First-principles data

Cd3HgS3Se (Amm2) / HSE12s / theoretical E<sub>gap</sub> 1.51 eV
AlInB<sub>2</sub>P<sub>4</sub> (P3m1, No. 156), (0001)-plane biaxial strain: -3% / DFT-HSE06 / theoretical E<sub>gap</sub> 0.00 eV